Simulation summary

According to r2SCAN meta-GGA, BeH2B2O5 (space group C2) has a density of 2.88 g/cm³, an energy above competing phases of 72 meV/atom and a cohesive energy of 5.65 eV/atom.

At the r²SCAN+rVV10 level, Sb2Se2S (space group P2_1/m) shows a density of 5.02 g/cm³ and a cohesive energy of 3.07 eV/atom.